{"formula": "Ru(0001)-(2×2) with 0.25 ML of O in hcp sites", "case": "surface Ru atom (bonded to 9 Ru, and to O of the adsorbate; 1.2 Å below the adsorbate-free surface's top heavy atom) beside intact adsorbed BuOH, coverage = 0.99/nm2", "xc": "RPBE ΔSCF on r2SCAN+rVV10 geometries", "remark": "its lab check passed, but had no case like this", "EB(Ru 3d5/2) (EF = 0, calibrated to one experimental line) [eV]": 279.70, "ΔBE(Ru 3d5/2) vs. the substrate peak [eV]": -0.29}
{"formula": "cubic diamond (carbon)", "case": "N_C center, charge 0, spin 1/2, about C3v symmetry, nucleus: C with 4 C at 1.53 to 1.54 Å, 3.73 Å from the atom with the most spin, mean of 3 alike", "xc": "HSE06", "A(¹³C) principal value (smallest in magnitude) [MHz]": 10.6, "intermediate-magnitude principal value of the ¹³C hyperfine tensor [MHz]": 10.8, "¹³C hyperfine principal value Azz (largest in magnitude) [MHz]": 14.0, "core polarisation term of the ¹³C isotropic HFCC [MHz]": -0.68}
{"formula": "H-terminated Ge(111)", "case": "reaction SnH4(g) + H* → SnH3* + H2(g) (exchange with a surface group; the two bonds swap partners) at a surface Ge atom, surface supercell of 1.25 nm²", "xc": "HSE06-D3(BJ)//r2SCAN+rVV10", "remark": "not checked against measurements; other bonds change too; the product isn't quite the equation's", "reverse activation energy from the adsorbed products [eV]": 1.28}
{"formula": "OH-terminated disordered RuO2 layer on Ru(0001) at 3.8 OH/nm², modelling native ruthenium oxide", "case": "reaction O-H* + Hf(NMe2)4 → O-Hf(NMe2)3* + HNMe2 (Hf(NMe2)4 = tetrakis(dimethylamido)hafnium) at a full inhibitor layer of (dimethylamino)trimethylsilane (bound by SiMe3(NMe2) + H* → SiC3H9* + C2H7N; 2.5 per nm²), 1.57 nm² supercell, gas pressure 10 Pa", "xc": "transition-state theory on rev-vdW-DF2//r2SCAN+rVV10", "remark": "not checked against measurements; a surface atom is drawn up, over an unknown barrier; from a constrained structure, not a true saddle; its electronic state is in doubt; one patch of a glass that a learned potential made; the top may be a constrained point on the way into the layer; with estimated vibrations", "kB T² d ln k/dT for the reaction from the adsorbed state at 250 °C [eV]": 1.26, "base-10 logarithm of the unimolecular rate constant from the adsorbed state in s⁻¹ at 250 °C": -2.2, "log10 kr (reverse reaction, kr in s⁻¹) at 250 °C": 1.0, "base-10 logarithm of the reactive sticking coefficient, 250 °C": -16.5}
{"formula": "gas-phase reaction Sc(MeCp)3 → ScH(MeCp)2 + cyclo[C(CH2)CHCHCHCH]", "xc": "RPBE//PBE0-D3(BJ)", "remark": "not checked against measurements", "ΔrH(298 K) [kJ mol⁻¹]": 142.2}
{"formula": "the gas-phase abstraction NbCl5 + SiH3 → NbCl4 + SiH3Cl", "xc": "ωB97X-D3(BJ)", "ΔS_rxn at 298 K and 1 bar [J/(mol K)]": 19.3, "reaction zero-point energy change ΔE_ZPE [kJ mol⁻¹]": 8.5}
{"formula": "gaseous Si5H12", "case": "name: neopentasilane", "xc": "r2SCAN-D4//ωB97X-D3(BJ)", "remark": "this method's mean absolute error is over its lab check's limit", "vertical ionization energy [eV]": 9.40}
{"formula": "Mn_4/AlN(10-10) (clean surface)", "case": "no reaction with the surface", "xc": "HSE06+D3(BJ)//r2SCAN+rVV10", "remark": "the same calculation in r2SCAN+rVV10 missed its lab check; its magnetic state differs between methods; the flat form isn't level", "energy of the heaped or upright form less the flat-lying form [eV]": 1.09}
{"formula": "Nb in place of one Si atom 1.4 Å below the Si-terminated NiSi2(111) surface", "xc": "rev-vdW-DF2", "vertical position of Nb above the clean surface's outermost atoms [angstrom]": -1.40, "deviation of the niobium atom from the regular lattice position [angstrom]": 0.04, "r(Nb–nearest Ni) [angstrom]": 2.40, "r(Nb–nearest Si) [angstrom]": 2.64, "Bader charge of the niobium atom [e]": 1.07, "maximum atomic displacement d_max in the host [angstrom]": 0.14}
{"formula": "single Ru atom adsorbed at a close-packed step of W(110)", "xc": "r2SCAN+rVV10", "remark": "this method missed its lab check on metal adatoms; the slab's magnetism may be an artefact", "adsorption energy at the step foot, relative to the free atom (negative = bound) [eV]": -6.776}
{"formula": "subsurface interstitial H under the Ni-terminated δ-Ni2Si(100) surface", "case": "axes b < a < c, 1.9 H atoms/nm², most stable site up to 2.15 Å deep", "xc": "RPBE on rescaled rev-vdW-DF2 geometries", "remark": "the same calculation in rev-vdW-DF2 missed its lab check on pure metals; the clean slab may be magnetic", "H solution energy relative to half a gas-phase H2 molecule (negative if exothermic) [eV]": 0.71}
{"formula": "a-MoO3 with 4.1 OH/nm² (Mo native oxide model)", "case": "reaction O-H* + Ru(dmpd)2 → O-Ru(dmpd)* + Hdmpd (Ru(dmpd)2 = bis(2,4-dimethylpentadienyl)ruthenium), supercell area of 1.46 nm²", "xc": "HSE06-D3(BJ)//r2SCAN+rVV10", "remark": "r2SCAN+rVV10 missed its lab check on barriers; a structure isn't fully relaxed; from a constrained structure, not a true saddle; includes a surface proton's move; its electronic state is in doubt; one patch of a glass that a learned potential made", "energy barrier with respect to the adsorbed state [eV]": 1.70}
{"formula": "gas-phase ion-pair formation e⁻ + ZnCl(OtBu) → Zn(OtBu)⁺ + Cl⁻ + e⁻", "xc": "PBE0-D3(BJ)//ωB97X-D3(BJ)", "remark": "not checked against measurements", "thermochemical threshold Eth(0 K) [eV]": 8.89}
{"formula": "non-crystalline Al2SiO5", "case": "reaction Al-O + HF → Al-F + H-O of one molecule with one Al-O bond, local geometry of one 1.72 Å bond selected for an energetically low transition state: target Al linked to 4 O, outgoing O to 1 Si and 1 Al at 121° relative to the reacting bond", "xc": "r2SCAN on r2SCAN+rVV10 geometries", "remark": "not checked against measurements; a learned potential made the glass; the search is unsure in glasses with a metal", "energy of the unreacted molecule adjacent to the bond vs. the isolated molecule and guest-free glass [eV]": -0.44}
{"formula": "CNH2 adsorbed on the Al/Rh-terminated RhAl(110) surface", "xc": "rev-vdW-DF2", "Bader charge on the adsorbate (net) [e]": -0.21, "adsorption-induced work function shift Δφ for a surface area of 1.01 nm² per adsorbate [eV]": -0.91, "highest harmonic vibrational frequency of the adsorbate [cm^-1]": 3484}
{"formula": "zirconium mononitride", "sg": "Fm-3m", "case": "free-standing 1.72 nm thick (111) film, 13-atomic-layer slab with two Zr-terminated surfaces", "xc": "PBEsol on rescaled r2SCAN geometries", "remark": "this method missed its lab check on elements' work functions", "WF [eV]": 4.44}
{"formula": "SiOCH model surface of methylated a-SiO2 (2.8 Si-CH3/nm², 1.4 OH/nm²)", "case": "reaction [CH3O3S]* + Ru(EtCp)2 → EtCp* + [CH3O3S]Ru(EtCp) (Ru(EtCp)2 = bis(ethylcyclopentadienyl)ruthenium) at a full inhibitor layer of methanesulfonic acid (bound by MeSO3H + OH* → CH3SO3* + H2O; 0.7 per nm²), supercell area of 1.45 nm²", "xc": "HSE06-D3(BJ)//r2SCAN+rVV10", "remark": "not checked against measurements; a higher saddle may lie on the way; from a constrained structure, not a true saddle; one patch of a glass that a learned potential made; the slab may have a lower form", "transition-state level, with the zero of energy at the separated reactants [eV]": 3.54, "energy barrier with respect to the adsorbed state [eV]": 4.31}
{"formula": "gaseous W(CO)2(NO)", "case": "name: dicarbonyl(nitrosyl)tungsten", "xc": "ωB97M-V//ωB97X-D3(BJ)", "remark": "a ground state's spin is unsure; spin-contaminated", "fraction of the relaxed anion's excess-electron orbital outside the occupied free-atom shells [%]": 8, "rms radius of the anion orbital holding the extra electron after geometry relaxation [angstrom]": 2.1}
{"formula": "surface decomposition of CHNH2* to CNH2* + H* on the Si termination of TaSi2(10-12)", "xc": "rev-vdW-DF2", "remark": "this method missed its lab check; the surface itself rearranges", "activation energy (Ea) relative to the adsorbed reactant state [eV]": 0.88}
{"formula": "gaseous FeF2⁺", "case": "cation of: iron difluoride", "xc": "ωB97M-V//ωB97X-D3(BJ)", "ground-state 2S + 1 value": 6}
{"formula": "β-silicon nitride", "sg": "P63/m", "case": "As_Si center, charge +1, atom: N with 2 Si at 1.76 Å and 1 As at 1.78 Å, 1.8 Å from the defect", "xc": "HSE06 ΔSCF on r2SCAN geometries", "remark": "such values missed their lab check", "N 1s XPS chemical shift vs. the equivalent site in the defect-free crystal [eV]": 1.34, "N 1s BE shift referenced to the mean over N sites in the pristine host [eV]": 1.44}
{"formula": "low-density a-InGaZnO4 model with ρ = 5.53 g·cm⁻³", "case": "O atom (bonded to 3 In; to 2 In and 1 Ga without the defect; 2.72 Å from the defect) at interstitial H (charge -1; as a hydroxyl; nearest metals Ga at 2.3 Å, Ga at 2.4 Å, Ga at 3.0 Å, Ga at 3.0 Å and Ga at 3.1 Å)", "xc": "r2SCAN", "remark": "such values missed their lab check; a learned potential made the glass; metals trap two of the electrons, and in HSE06 such forms are almost never as stable as charge +1; includes a lasting rearrangement of the glass", "¹⁷O quadrupolar coupling constant C_Q [MHz]": -5.40, "electric field gradient asymmetry parameter": 0.67}
{"formula": "elementary step MoHO2Cl* + * → MoO2Cl* + H* on Mo(110)", "xc": "optB88-vdW//rev-vdW-DF2", "remark": "this method puts whole depositions too far uphill", "reaction energy E_rxn, non-interacting separate adsorbates [eV]": -0.23}
{"formula": "4H-SiC", "sg": "P63mc", "case": "As on Si's site next to Mg on Si's site, 4H polytype, charge +1, Cs symmetry", "xc": "PBEsol at r2SCAN's lattice", "average distance between the defect Mg atom and 4 neighboring C atoms [angstrom]": 2.096}
{"formula": "Si-N bond breaking by acid hydrolysis (H3O⁺ in water, Si3N4 cluster model Si(NH2)2F-NH2)", "case": "3 added explicit waters, c(etchant) = 1 mol/L, along the associative path", "xc": "r2SCAN-D4/SMD//B3LYP-D4", "remark": "this method missed its lab check", "relative free energy ΔG of the adduct IM5 at 25 °C (separated reactants taken as zero) [kJ mol⁻¹]": -59.5, "relative Gibbs free energy of TS5 (3 H transfers, 25 °C, separated reactants = 0) [kJ mol⁻¹]": -59.8, "Gibbs energy at 25 °C of the sixth reaction intermediate (adduct) minus that of the separated reactants [kJ mol⁻¹]": -130.3, "Gibbs free energy of TS6 (Si-N bond cleavage) relative to the separated reactants at 25 °C [kJ mol⁻¹]": -94.7, "relative free energy of the product complex (PC) at 25 °C, with the sum of the isolated reactants set to zero [kJ mol⁻¹]": -137.4}
{"formula": "GaP", "sg": "F-43m", "case": "Cd on Ga's site at the coherent twin boundary on (111), a rotation twin, charge -1, relative to its site in the bulk on the polar fault's lower-energy side", "xc": "r2SCAN (VASP)", "remark": "not checked against measurements; uncertain by about 0.005 eV from the potential step across the fault", "site energy E_site in hexagonal (ABA) stacking at a distance of 1.2 Å from the central plane of the fault in the anion-face direction [eV]": -0.029, "segregation energy in a cubic-stacked layer 2.0 Å from the fault centre towards the cation face [eV]": -0.009, "site energy at 4.3 Å from the fault center toward the anion face (cubic stacking) [eV]": 0.006, "segregation energy in a cubic-stacked layer 5.1 Å from the fault centre towards the cation face [eV]": 0.002, "site energy at 7.5 Å from the fault center toward the anion face (cubic stacking) [eV]": 0.003}
{"formula": "ZnMe2 adsorbed on bare C54-TiSi2(001)", "case": "adsorbed without dissociation, 0.64/nm²", "xc": "r2SCAN+rVV10", "remark": "the thin slab distorts; the surface is metastable, as it has a lower form", "d_min(Zn_ads-Ti_surf) [angstrom]": 2.77, "d_min(C_ads-Ti_surf) [angstrom]": 2.55, "d_min(Zn_ads-Si_surf) [angstrom]": 2.43, "d_min(H_ads-Ti_surf) [angstrom]": 2.14, "maximum adsorption-induced Zn–C bond length change [angstrom]": 0.117, "maximum adsorption-induced C–H bond length change [angstrom]": 0.021}
{"formula": "hydrogenated amorphous SiCN with 39 atomic percent hydrogen (simulated as Si36N22C28H54)", "case": "reaction Si-CH3 + HF → Si-F + CH4 of one molecule with one Si-CH3 bond, at the bond with the most stable TS found", "xc": "r2SCAN+rVV10", "remark": "barely checked against measurements; the glass is a bond-switching model; probably about 0.2 eV too low, to judge by coupled cluster on molecules", "transition-state energy above the molecule's lowest state beside the bond [eV]": 1.79}
{"formula": "formation of a rearranged CF3CF2CFCF2CF3⁺ ion via e⁻ + C5F12 → CF3CF2CFCF2CF3⁺ + F + 2e⁻ in the gas phase", "case": "parent molecule: perfluoropentane", "xc": "B2GP-PLYP-D3(BJ)//ωB97X-D3(BJ)", "remark": "this method's mean absolute error is over its lab check's limit", "thermochemical threshold Eth(0 K) [eV]": 14.10}
{"formula": "hydrogen-terminated silicon (110) surface with one H atom on each topmost Si", "case": "reaction AsH3 → AsH2* + H* (opening one of the surface's Si-Si bonds), 1.25 nm² supercell, gas pressure 10 Pa", "xc": "transition-state theory on ωB97M-V//r2SCAN+rVV10", "remark": "r2SCAN+rVV10 missed its lab check on sticking probabilities; with estimated vibrations", "base-10 logarithm of the unimolecular rate constant from the adsorbed state in s⁻¹ at 250 °C": -10.3}
{"formula": "the reaction CH2OH* → CHOH* + H* on Ni/Si-terminated NiSi(010) (axes b < a < c)", "xc": "harmonic transition-state theory on RPBE//rev-vdW-DF2", "log10 of the rate constant of the forward reaction in s⁻¹ at 200 °C": 2.7, "log10 of the rate constant of the forward reaction in s⁻¹ at 300 °C": 4.7, "log10 of the rate constant of the forward reaction in s⁻¹ at 400 °C": 6.0, "300 °C reverse rate constant per site at unit coverages, log10(k/s⁻¹)": 6.1}
{"formula": "fragmentation of adsorbed CHCC into CH and C2 adspecies on Si-terminated NbSi2(10-12)", "xc": "harmonic transition-state theory on r2SCAN+rVV10//rev-vdW-DF2", "remark": "the same calculation in rev-vdW-DF2 missed its lab check on barriers", "300 °C reverse rate constant per site at unit coverages, log10(k/s⁻¹)": 3.8}